Simulation summary

transition-state theory on rev-vdW-DF2//r2SCAN+rVV10 (no better than guessing on published processes) gives the initial uptake of GaCl3 with no inhibitor on TiN(100) (bare) versus OH-terminated a-SiO₂ at 4.1 per nm² (p_precursor = 10 Pa) (remark: this method missed its lab check on sticking probabilities; first steps on ideal surfaces, not a film's selectivity; one patch of a glass that a learned potential made; the slab has a lower form; this approach missed its lab check on selectivity; uptake on TiN(100) may be too high) a log10 of the uptake rate on TiN(100) over that on SiO₂ at 150 °C of 1.0, a log10 of the uptake rate on TiN(100) over that on SiO₂ at 250 °C of 1.5 and a log10 of the uptake rate on TiN(100) over that on SiO₂ at 350 °C of 2.0.